| Formula | Space group | System | Method | Remark | Result |
|---|---|---|---|---|---|
| C10H14B2CdCl4N2O4 | #2 | hydrogen vacancy (VH), Wyckoff site 2i, x = 0.47, y = 0.52, z = 0.9 | r²SCAN+rVV10 with HSE06 band edges | - | number of unpaired electrons in the +1 charge state 0.00; number of unpaired electrons in the 0 charge state 1; number of unpaired electrons in the -1 charge state 0.00 |
| Ca3Al2As4 | #15 | aluminum self-interstitial (Al(i)) | r²SCAN with HSE06 band edges | - | FWHM at 300 K of the luminescence from hole capture by a centre of charge +1 0.31 eV |
| CsCl-type cobalt monosilicide(111) surface | #221 | terminated by a half layer of Si, with Co beneath | DFT-r2SCAN | - | E_surf 1.5 J/m^2 |
| MgBeSi2P4 | I-4 | Al on Si's site, site 2d at 0 0.5 0.75 | r²SCAN with HSE06 band edges | - | acceptor ionization energy (1−/0) 0.21 eV; (1−/0) acceptor level below the conduction band 1.77 eV |
| NiPdO3(0001) surface | #148 | Ni-terminated, with 3 O beneath | r²SCAN+U | - | site-projected magnetic moment of the outermost Ni atoms 1.54 μ_B |
| monoclinic HfO2 | P21/c | C on O's site next to Zr on Hf's site | DFT-HSE06 | shallow levels aren't counted | min. stable charge state -2 e |
| GdRu2P2(103) surface | #139 | Ru-terminated, with P beneath | DFT-r2SCAN | - | E_surf 1.5 J/m^2 |
| Ba2OTe | P4/nmm | (100) surface, ending in Ba2OTe over Ba2OTe | r²SCAN+rVV10 | - | occupied surface-state energy relative to the VBM 0.29 eV; mean tensile surface stress (τ11 + τ22)/2 0.8 N/m |